Calculated properties

r2SCAN+DMFT at 600 K with a fixed double counting, paramagnetic gives Sr$_{8}$ScHfV$_{6}$O$_{24}$ (Pm-3m) (double counting: fixed, bands: r2scan, kelvin: 600) a paramagnetic DMFT band gap of 0.0 eV, a largest long-lived local moment along one axis in paramagnetic DMFT of 0.66 Bohr magnetons and a maximum DMFT instantaneous local moment √⟨m_z²⟩ of 1.57 Bohr magnetons. r2SCAN+DMFT at 600 K with a fixed double counting, paramagnetic predicts that Sc$_{4}$Mn (C2/m) (double counting: fixed, bands: r2scan, kelvin: 600) has a paramagnetic DMFT band gap of 0.0 eV and a maximum DMFT instantaneous local moment √⟨m_z²⟩ of 2.55 Bohr magnetons.